Crystal, Symmetry, Case, Theory, Result
Ag₃CoCu₂, C2/m, "(100) surface plane, 12.3 Å film", r2SCAN+rVV10, WF 4.3 eV
C₂GeSi₅, P3m1, "(11-20) surface plane, 8.4 Å film", DFT (r2SCAN), mean nearest-neighbour (NN) spacing 2.006 Å; vertical distance between the film's topmost and bottommost nuclei 8.163 Å; shortest interatomic distance 1.807 Å